DFT results

Formula, Case, Theory, Remark, Relative enthalpy ΔH with respect to AbA BcB stacking [meV per unit cell], Interlayer spacing d (between the facing atomic planes) [angstrom]
parallel bilayer of H-MoTe2 in AbA AbA stacking, "under a vertical pressure of 0.5 GPa, sites lettered from the bottom, anions in capitals", DFT-LDA, not checked against measurements, 116.83, 4.080
MoS2 bilayer in the fully eclipsed AA configuration (AbA AbA), "under a vertical pressure of 0.5 GPa, sites lettered from the bottom, anions in capitals", optB86b-vdW, not checked against measurements; sensitive to the choice of valence shells, 84.98, 3.567
a parallel bilayer of WS2 in AbA AbA stacking, "under a vertical pressure of 2 GPa, sites lettered from the bottom, anions in capitals", rev-vdW-DF2, not checked against measurements; sensitive to the choice of valence shells, 130.91, 3.420